Simulation summary

α-cristobalite SiO2(101) with 4.9 single silanols per nm², reaction O-SiHCl(OH)* + H2O → O-SiH(OH)2* + HCl (co-reactant's ligand exchange; following O-H* + SiHCl3 → O-SiHCl2* + HCl and then O-SiHCl2* + H2O → O-SiHCl(OH)* + HCl; the grafted Si is bonded to one O of the surface), 1.63 nm² cell
functional: RPBE//r2SCAN+rVV10
remark: r2SCAN+rVV10 missed its lab check on barriers; a higher saddle may lie on the way
activation barrier (largest rise from a minimum to a saddle): 1.15 eV
transition-state energy (relative to the separated reactants): 0.78 eV
reverse barrier (largest rise from a minimum to a saddle): 0.88 eV